* interstitial oxygen in low-density amorphous InGaZnO4 (5.53 g/cm³), site hosting a peroxide anion at net defect charge 0, cation–O distances 1.87 Å (Ga) and 1.95 Å (Zn) for one atom, 1.96 and 2.19 Å (both Zn) for the other: hybrid DFT (HSE06) (remark: a learned potential made the glass; not checked against measurements, and a related check on crystals missed; the RPA puts such levels lower in energy; one site in one model; includes a lasting rearrangement of the glass) transition level below conduction band (0/-2) 1.57 eV
* O2_i molecule in a-In-Ga-Zn-O at an In:Ga:Zn atomic ratio of 3:1:1, mean of void-adjacent sites: HSE06 (relaxed in HSE06) (remark: a learned potential made the glass; not checked against measurements, and a related check on crystals missed) transition level below conduction band (-1/-2) 0.14 eV
* F_O in amorphous Ga-Zn oxide (Ga:Zn = 2:1), mean of 6 sites, 3 Ga neighbours of the replaced O: hybrid DFT (HSE06) (remark: a learned potential made the glass; not checked against measurements) transition level below conduction band (+1/-1) -0.08 eV
* (O2)_i in a-InZnO (In:Zn = 1:5), at a site beside a void where it rests at charge 0 as a triplet O2 molecule, with O bonded to Zn at 2.33 Å, Zn at 2.38 Å, Zn at 2.41 Å, and O bonded to Zn at 2.23 Å, Zn at 2.45 Å: HISS (remark: a learned potential made the glass; not checked against measurements, and a related check on crystals missed; one site in one model) transition level below conduction band (-1/-2) 0.64 eV
* ferroelectric LiNbO3, Mo-for-Li substitution (Mo_{Li}): hybrid DFT (HSE06) (remark: less sure for a partly filled d or f shell; the host's gap is unsure) transition level below conduction band (+2/+1) 0.92 eV, transition level below conduction band (+1/-1) 0.82 eV
* Cl_O in amorphous In-Ga oxide (In:Ga = 1:1), oxygen position formerly bound to one gallium (1.83 Å) and two indium atoms (2.09, 2.10 Å): hybrid DFT (HSE06) (remark: a learned potential made the glass; not checked against measurements; one site in one model; one of its charges may have a lower form; the ion has left its site, so it's more like an interstitial near a neutral vacancy; includes a lasting rearrangement of the glass) transition level below conduction band (+1/-1) -0.77 eV
* V_O defect in amorphous In-Ga oxide, In/Ga = 1/2, mean value over the sites: hybrid DFT (HSE06) (remark: a learned potential made the glass; not checked against measurements; the RPA puts such levels lower in energy; some of its traps are shallow in r2SCAN, and may ionise in a larger cell) transition level below conduction band (+2/0) -0.01 eV, transition level below conduction band (+2/0, after any downhill hop at each charge) -0.15 eV
* oxygen interstitial (O_i) in a-In-Ga-Zn-O with In:Ga:Zn = 3:1:2, where, in charge state 0, a peroxide bond joins an O lying 1.93 Å from Zn and 2.44 Å from In to an O lying 2.27, 2.31 and 2.32 Å from three In atoms: HISS (remark: a learned potential made the glass; not checked against measurements, and a related check on crystals missed; a single hole may be bound too weakly; one site in one model; includes a lasting rearrangement of the glass; a lower form of another sort isn't counted) transition level below conduction band (0/-1) 1.09 eV, transition level below conduction band (-1/-2) 1.90 eV, transition level above valence band (0/-1) 2.09 eV, transition level above valence band (-1/-2) 1.29 eV
* orthorhombic GeSe, Ti-for-Ge substitution (Ti_{Ge}): hybrid DFT (HSE06) (remark: less sure for a partly filled d or f shell; a charge may not be stable; this method missed its lab check) transition level below conduction band (0/-2) 0.01 eV
* H interstitial in amorphous In-Ge-O (In:Ge = 5:1), 155-atom cell, configuration 6: DD-PBE0 (remark: a learned potential made the glass; not checked against measurements) transition level below conduction band (+1/-1, between each charge's most stable site, counting only the hydride at -1) -0.93 eV, transition level below conduction band (+1/-1, between each charge's most stable site) -0.75 eV
* F_O in amorphous Ga-Zn oxide (Ga:Zn = 1:5), on a fourfold-coordinated O site with Zn neighbors at 1.82, 2.05, 2.12 and 2.18 Å in the defect-free host: DD-PBE0 (remark: a learned potential made the glass; not checked against measurements; one site in one model; one of its charges may have a lower form) transition level below conduction band (+1/-1) 0.05 eV
* an interstitial O2 molecule in amorphous In-Ga-Zn oxide (In:Ga:Zn = 5:1:3), at a site beside a void where it rests at charge 0 as a triplet O2 molecule, with O bonded to Zn at 2.18 Å, Zn at 2.28 Å, and O bonded to In at 2.60 Å: hybrid DFT (HSE06) (remark: a learned potential made the glass; not checked against measurements, and a related check on crystals missed; one site in one model) transition level below conduction band (-1/-2) 0.20 eV